Computed values

Co₂Ni₃As₂ (Ibam, orthorhombic), (010) face, 11.0 Å film | PBEsol | workfunction: 4.4 eV
V₂GaC MAX phase, (112̄0) face, 7.3 Å film | r²SCAN+SOC | workfunction: 3.8 eV